Relaxed structures from a DFT study of these cases:
- a 2-atom Ru cluster on Si(100)-(2×1), with one OH and one H on each dimer, and every OH on the same side of the row
- a single Ru adatom on Si(100)-(2×1), with one OH and one H on each dimer, and every OH on the same side of the row
- a 3-atom Ru cluster on Si(100)-(2×1), with one OH and one H on each dimer, and every OH on the same side of the row

They can include metastable forms and reference structures, such as a clean host or a free molecule. Learned potentials proposed many of the starting structures, and made any amorphous part.

A slab (H24O4Ru3Si56), relaxed in rev-vdW-DF2 with the first 32 atoms held:
87
Lattice="10.8715 0 0 0 10.8715 0 0 0 29.5" pbc="T T F"
H 0.806 0.806 2.006
H 6.239 0.804 2
H 1.912 1.912 2.006
H 7.35 1.914 2
H 3.524 3.524 2.006
H 8.957 3.522 2
H 4.63 4.63 2.006
H 10.068 4.632 2
H 0.804 6.239 2
H 6.242 6.242 2.006
H 7.348 7.348 2.006
H 1.914 7.35 2
H 3.522 8.957 2
H 8.959 8.959 2.006
H 4.632 10.068 2
H 10.066 10.066 2.006
Si 0 0 2.928
Si 5.436 0 2.928
Si 2.718 2.718 2.928
Si 8.154 2.718 2.928
Si 0 5.436 2.928
Si 5.436 5.436 2.928
Si 2.718 8.154 2.928
Si 8.154 8.154 2.928
Si 4.077 1.359 4.287
Si 9.513 1.359 4.287
Si 1.359 4.077 4.287
Si 6.795 4.077 4.287
Si 4.077 6.795 4.287
Si 9.513 6.795 4.287
Si 1.359 9.513 4.287
Si 6.795 9.513 4.287
Si 10.857 2.745 5.65
Si 8.162 5.433 5.636
Si 5.393 8.182 5.641
Si 5.469 2.693 5.665
Si 2.703 5.447 5.662
Si 10.854 8.143 5.683
Si 2.783 10.839 5.655
Si 8.163 10.84 5.657
Si 1.437 1.402 6.9
Si 6.809 6.846 6.914
Si 6.953 1.406 7.044
Si 4.129 4.103 6.966
Si 9.55 4.156 7.057
Si 1.32 6.769 7.076
Si 4.076 9.471 7.143
Si 9.515 9.55 7.056
Si 0.099 0.102 8.26
Si 2.788 2.716 8.277
Si 5.434 5.537 8.289
Si 8.156 8.077 8.366
Si 8.283 2.756 8.469
Si 0.045 5.398 8.544
Si 2.589 8.149 8.48
Si 5.602 10.193 8.87
Ru 6.036 1.599 9.268
Si 9.51 1.194 9.72
Si 6.702 4.13 9.671
Si 4.109 6.867 9.737
Ru 6.119 8.079 9.686
Ru 8.042 10.249 9.677
Si 1.508 3.966 9.79
Si 9.46 6.764 9.81
Si 1.146 9.552 9.777
Si 3.855 1.403 9.947
Si 9.88 8.949 10.707
Si 3.295 5.015 10.908
Si 4.918 3.22 11.034
Si 2.22 0.289 11.136
O 10.157 1.848 11.115
Si 7.915 5.544 11.114
Si 7.133 0.891 11.23
Si 0.871 2.261 11.356
Si 6.927 9.31 11.502
Si 6.341 7.154 11.885
H 7.723 1.949 12.107
H 8.58 4.779 12.228
H 10.089 8.93 12.201
O 6.357 10.681 12.291
H 5.365 3.029 12.455
O 3 5.464 12.518
H 2.757 10.7 12.459
H 0.988 2.803 12.755
H 2.544 4.827 13.095
H 4.53 6.305 13.053
O 5.409 6.738 13.169
